First-principles data

Within DFT-r2SCAN, substitutional In on the Ni site in orthorhombic nickel silicide (NiSi) (Pnma) (remark: not checked against measurements) is found to have a defect formation energy relative to the lowest-energy In site at the Ni-rich limit where a native defect becomes spontaneous of 4.05 eV, a defect formation energy relative to the lowest-energy In site at the Si-rich limit where a native defect becomes spontaneous of 0.00 eV and a defect formation energy relative to the lowest-energy In site, with chemical potentials halfway between their extremes of 1.94 eV.